First-principles data

PBEsol on HSE06 geometries predicts that a substitutional Al impurity next to Fe at an interstitial site in diamond cubic Si in Fd3̄m, No. 227 (charge 0, spin 3/2, about Cs symmetry, nucleus: Si with 3 Si at 2.35 to 2.36 Å, 1 Al at 2.49 Å and 1 Fe at 2.68 Å, 2.68 Å from the atom with the most spin) has a ∫(ρ↑ − ρ↓) dV over the atom's Voronoi cell of 0.060 electrons.